r²SCAN+rVV10 gives the reaction O-H* + O-SiMe2(NMe2)* → (O)2SiMe2* + HNMe2 (later ligand exchange; following O-H* + SiMe2(NMe2)2 → O-SiMe2(NMe2)* + HNMe2; the grafted Si is bonded to one O of the surface) on amorphous SiO2 with a surface OH concentration of 4.1 per nm² (1.45 nm² cell) (remark: one patch of a glass that a learned potential made) a Bader charge of reacting O (TS) of -1.58 e, a Bader charge of reacting H (TS) of 0.47 e, a Bader charge of reacting Si (TS) of 3.08 e and a Bader charge of reacting N (TS) of -1.31 e.